DFT results

Crystal & Symmetry & System & Functional & Remark & Surface energy γ [J/m2] \\
\hline
ZrPtSi2 & Pmn21 & (100) surface, 6.1 Å film & WC & doubtful: it includes the strain energy of another functional's geometry & 1.48 \\
Al2CS & R3m & (11-20) surface, 5.2 Å film & r2SCAN & - & 1.46 \\